DFT results

hydrogen-terminated diamond (001) (2×1) surface, reaction SiH3(g) + H* → SiH4(g) (abstraction by a radical) at a surface C atom, 1.01 nm² cell | r2SCAN+rVV10 (remark: this method missed its lab check on barriers) | energy barrier measured from the adsorbed state 0.70 eV | relative energy of the transition state (zero = separated reactants) 0.53 eV | ΔE‡_rev (adsorbed products) 0.17 eV | ΔE‡_overall, largest rise from any state to a subsequent one, desorption step included 0.76 eV
(2×2)-O_hcp/Ru(0001) at θ_O = 0.25, Br atom (bonded to Si, and to Ru of the surface; one of 3 alike) of intact adsorbed SiBr4, coverage 0.99 per nm² | r2SCAN ΔSCF on r2SCAN+rVV10 geometries (remark: not checked against measurements; at best metastable, as a reacted form is lower) | Br 3d5/2 binding energy shift relative to Br bonded to Si in gas-phase SiBr₄ (work function of the adsorbate-free surface added) -2.04 eV | Br 3d5/2 BE shift, initial-state part (adsorbate-free surface WF added, reference: Br bonded to Si in gas-phase SiBr₄) 0.57 eV | Br 3d5/2 BE shift due to final-state effects, referenced to Br bound to Si in SiBr₄ vapor (WF of the adsorbate-free surface added to the BE) -2.61 eV
a-In-Zn-O (cation ratio In:Zn = 1:3), O atom (bonded to 1 In and 3 Zn; 3.39 Å from the defect) at an O vacancy (charge 0; the missing O was bonded to 1 In and 3 Zn; nearest metals Zn at 1.6 Å, Zn at 1.8 Å, Zn at 1.8 Å, In at 2.6 Å and Zn at 3.1 Å) | r2SCAN meta-GGA (remark: such values missed their lab check; a learned potential made the glass) | ¹⁷O quadrupole coupling C_Q (eQV_zz/h) -3.64 MHz | EFG asymmetry parameter η 0.24
O_i defect in amorphous In-Ga-Zn oxide, cation ratio In:Ga:Zn = 3:1:1, at a site where it rests at charge 0 as a peroxide ion, with O bonded to Zn at 2.00 Å, In at 2.19 Å, In at 2.21 Å, and O bonded to In at 2.33 Å, In at 2.42 Å, Zn at 2.50 Å, In at 2.55 Å | HSE06 hybrid DFT (remark: a learned potential made the glass; not checked against measurements, and a related check on crystals missed; a single hole may be bound too weakly; one site in one model; includes a lasting rearrangement of the glass) | charge-state transition level (-/2-) under the CBM 0.85 eV | charge-state transition level (-/2-) referenced to the VBM 1.26 eV
polar Pca2₁ phase of ZrO₂ with 6.25 cat.% La and compensating vacancies on 1.56% of O sites, (001) film at +2% biaxial strain, one quasi-random Zr30La2O63 cell, lowest unconstrained path found for polarization reversal in 32 formula units | r2SCAN+rVV10 | saddle-point volume per cation site 35.66 Å³ | theoretical Eg (at the transition state) 3.95 eV
Si dangling bond backed by two C and one O near the interface of SiO₂ on the (001) face of 3C-SiC, 0.8 Å into the 3C-SiC from interface 1, total charge 0, reaction: Si• + H2O → Si-OH + H | r2SCAN+rVV10 (remark: one path at one site in one model; the bonds that change differ from those named; a higher saddle may be missing; more than one step, with one saddle converged; not checked against measurements) | forward reaction barrier 2.33 eV
monoclinic HfO2 [P21/c], Sc on Hf's site next to Ta on Hf's site, charge 0, atom: O with 1 Ta at 1.93 Å, 1 Hf at 2.08 Å and 1 Sc at 2.23 Å, 1.9 Å from the defect | r2SCAN ΔSCF (remark: such values missed their lab check) | O 1s core-level shift relative to the same site in the perfect crystal 0.16 eV | O 1s core-level shift with respect to the site-averaged pristine bulk value -0.09 eV | O 1s initial-state CLS vs. the equivalent site in defect-free bulk 0.34 eV | screening contribution to the O 1s binding-energy shift with respect to the corresponding site in the pristine crystal -0.18 eV
amorphous In-Ga-Zn oxide (In:Ga:Zn = 3:2:1), Zn atom (neighbours O at 1.90, 2.05 and 2.08 Å; H at 1.66 Å; nearest metal Zn at 2.81 Å; 1.66 Å from the defect) at an O vacancy holding one H (charge -1; as H on metal; the missing O was bonded to 1 In, 1 Ga and 1 Zn; nearest metals In at 1.9 Å, Ga at 2.0 Å, Zn at 2.4 Å, In at 2.5 Å and Ga at 3.0 Å) | r2SCAN meta-GGA (remark: not checked against measurements; a learned potential made the glass; it may ionize in a larger cell; metals trap two of the electrons, and in HSE06 such forms are almost never as stable as charge +1; includes a lasting rearrangement of the glass; without the cell's charged background, about 0.2 eV higher per unit of positive charge; with the core hole its sign may differ) | ΔEB(Zn 1s, initial state) with respect to the pristine-film Zn average 0.82 eV | initial-state zinc 1s core-electron binding energy minus that of the same atom without the defect 0.52 eV